DFT results

The neutral H_i defect in trigonal Mg3Cd2ZnS6 [P3m1, no. 156] (48-atom cell) was studied in DD-r2SCANH (remark: doubtful), where its net spin magnetisation per cell equals 0.500 Bohr magnetons and its maximum spin magnetic moment on a single atom equals 0.105 Bohr magnetons.
Within r2SCAN, the Zr_Ca defect (6-fold site) in rhombohedral Ca4IrO6 [R-3c, no. 167] (1 in 16) is found to have a net spin magnetisation per cell of 1.999 Bohr magnetons and a maximum spin magnetic moment on a single atom of 0.528 Bohr magnetons.